Simulation summary

| crystal | space group | system | theory | remark | result |
|---|---|---|---|---|---|
| Ti3Ga4 | Immm | - | GGA-PBEsol | - | N(E) within ~0.2 eV of E_F 0.514 states/eV per atom |
| Re3Pd5 | Cmmm | - | GGA-PBEsol | - | N(E) within ~0.4 eV of E_F 1.156 states/eV per atom |
| rhombohedral In3Al2As5 | #160 | constrained to the In3Al2Sb5 lattice | HSE | - | calculated VBM–CBM gap 0.00 eV |
| hexagonal Rh3GaGe2 | #191 | - | GGA-PBEsol | without LO-TO splitting | highest optical phonon frequency at Γ 304 cm-1 |